[DFT (LDA)] ScNi in Pm-3m: density of states within about 0.2 eV of the Fermi level = 0.620 states/eV per atom, mean Fermi velocity = 6.287 10⁵ m/s
[DFT-PBEsol] MgCu2Ge in Fm-3m: density of states within about 0.2 eV of the Fermi level = 0.260 states/eV per atom, mean Fermi velocity = 7.510 10⁵ m/s
[PBE+rVV10L] MoTaW2 in P4/mmm: density of states within about 0.2 eV of the Fermi level = 0.382 states/eV per atom, mean Fermi velocity = 7.662 10⁵ m/s
[DFT (LDA)] L12 TaCo3, +2% uniaxial strain along [001]: density of states within about 0.2 eV of the Fermi level = 1.041 states/eV per atom, mean Fermi velocity = 2.523 10⁵ m/s
[optB88-vdW] B2 CuPd in Pm-3m (remark: doubtful): density of states within about 0.2 eV of the Fermi level = 0.678 states/eV per atom
[DFT-PBE] SrB2 in P6/mmm: density of states within about 0.2 eV of the Fermi level = 0.507 states/eV per atom, mean Fermi velocity = 3.950 10⁵ m/s
[DFT-PBEsol] CoTe in P63/mmc (remark: doubtful): density of states within about 0.2 eV of the Fermi level = 0.790 states/eV per atom, Drude plasma energy (in the basal plane) = 4.766 eV
[DFT-PBE] RhCoNiAl3 in P4mm: density of states within about 0.2 eV of the Fermi level = 0.384 states/eV per atom, spin polarisation near the Fermi level = 21.05 %, largest spin moment on one atom = 0.540 μB
[MS2] A15 Zr3Au: density of states within about 0.2 eV of the Fermi level = 1.018 states/eV per atom
[DFT-PBEsol] rock-salt YS, +1.6% biaxial strain in the (001) plane: density of states within about 0.2 eV of the Fermi level = 0.449 states/eV per atom, mean Fermi velocity = 8.753 10⁵ m/s, Drude plasma energy (mean over directions) = 6.785 eV, Drude plasma energy (in the basal plane) = 6.728 eV, Drude plasma energy (along c) = 6.897 eV, resistivity times mean free path, ρλ (mean over directions) = 9.998 10⁻¹⁶ Ω m²
[DFT-PBE] AuCuGe2 in P-3m1: density of states within about 0.2 eV of the Fermi level = 0.356 states/eV per atom, mean Fermi velocity = 9.924 10⁵ m/s
[WC] Nb2InC MAX phase in P63/mmc: density of states within about 0.2 eV of the Fermi level = 0.438 states/eV per atom